Simulation summary

We ran r2SCAN on ZnPt<sub>9</sub>Fe<sub>2</sub> (#123) and found that its largest spin moment within a sphere is 3.59 μB. We ran r2SCAN+U on HfMn<sub>2</sub>Ba<sub>3</sub>O<sub>9</sub> (#194) and found that its largest spin moment within a sphere is 2.59 μB and its best other order less best altermagnet is -8.6 meV per magnetic atom. When EuLi<sub>2</sub>GeSe<sub>4</sub> (#121) is calculated with r2SCAN, the largest spin moment within a sphere is 6.90 μB. When UCa<sub>2</sub>Rb<sub>3</sub>Se<sub>6</sub> (#12) is calculated with r2SCAN+rVV10, the largest spin moment within a sphere is 1.35 μB.